Simulation summary

At the HSEsol level, the (100) surface of CoNi4Al5 (space group C2/m) (11.7 Å film) shows a DOS within ~0.2 eV of E_F of 0.358 states/eV per atom.